O9Ti2V4 in P-3c1 | HSE06, on the structure from r2SCAN+U, of the electrons alone, at long wavelengths | refractive index anisotropy (Δn): 1.115 | RI: 3.029
garnet-type Ga3Na3O12Te2 | r2SCAN | V/N: 11.8 A^3/atom